Computed values

Rh₃Ni₇ [C2/m] (-2% biaxial strain in the (100) plane) was studied in PBEsol, where its electronic density of states near the Fermi level (within about 0.2 eV) equals 1.709 states/eV per atom, its electron spin polarization in an energy window around EF equals -31.20 %, its maximum local spin moment equals 0.583 μB and its mean in-plane stress (negative in compression) equals -9.149 GPa.
Within r2SCAN, TaWCo₃Ni₃ [Amm2] is found to have an electronic density of states near the Fermi level (within about 0.2 eV) of 0.505 states/eV per atom, a G_VRH of 124.1 GPa, a Young's modulus (Voigt–Reuss–Hill average) of 323.7 GPa, a Poisson's ratio νH in the Hill approximation of 0.305, a vL (polycrystal) of 5.854 km s⁻¹ and an aggregate shear-wave velocity VS of 3.103 km s⁻¹.
Ga₃AlBSb₅ [R3m] (+3% biaxial strain in the (0001) plane) was studied in LDA, where its electronic density of states near the Fermi level (within about 0.2 eV) equals 0.056 states/eV per atom.
Within GAM, Mo₂ZnC [R3m] is found to have an electronic density of states near the Fermi level (within about 0.2 eV) of 0.605 states/eV per atom and an average vF of 3.833 10⁵ m/s.
Within TASK, ZrMnGaC [P6̄m2] is found to have an electronic density of states near the Fermi level (within about 0.2 eV) of 0.404 states/eV per atom, an electron spin polarization in an energy window around EF of 24.44 % and a maximum local spin moment of 2.952 μB.
Fe₃Pd₄ [C2/m] was studied in HSE12s, where its electronic density of states near the Fermi level (within about 0.2 eV) equals 0.300 states/eV per atom, its electron spin polarization in an energy window around EF equals -14.77 % and its maximum local spin moment equals 3.641 μB.
MgSnSSe [P2/m] (at 9 GPa) was studied in r2SCAN, where its electronic density of states near the Fermi level (within about 0.2 eV) equals 0.050 states/eV per atom.
NiIrSn8 [C222] was studied in LDA (remark: doubtful), where its electronic density of states near the Fermi level (within about 0.2 eV) equals 0.384 states/eV per atom.
Within WC, L21 FeCo₂Ga (at 4.5 GPa) is found to have an electronic density of states near the Fermi level (within about 0.2 eV) of 0.280 states/eV per atom, an average vF of 6.012 10⁵ m/s, an electron spin polarization in an energy window around EF of 54.22 % and a maximum local spin moment of 2.728 μB.
Within MS-PBEl, SrCd₃Au₄ [P3m1] is found to have an electronic density of states near the Fermi level (within about 0.2 eV) of 0.395 states/eV per atom.
Au4CuBi4 [I-42m] was studied in r2SCAN, where its electronic density of states near the Fermi level (within about 0.2 eV) equals 0.462 states/eV per atom.
IrNO2F6 [Cmmm] was studied in rev-vdW-DF2, where its electronic density of states near the Fermi level (within about 0.2 eV) equals 0.700 states/eV per atom, its electron spin polarization in an energy window around EF equals -99.97 % and its maximum local spin moment equals 1.223 μB.